compound  space group  theory  remark  formation energy referenced to the R-3c phases of Ga2O3 and In2O3 [meV/atom]
InGaO3  R3c  r2SCAN+D4  doubtful: it includes the strain energy of another functional's geometry  24.07
InGa3O6  R3, no. 146  r2SCAN+D4  doubtful: it includes the strain energy of another functional's geometry  25.09